Calculated properties

spinel-type Li2MoO4
functional: MGGAC
remark: doubtful
hole conductivity effective mass (directional harmonic mean): 1.944 m_e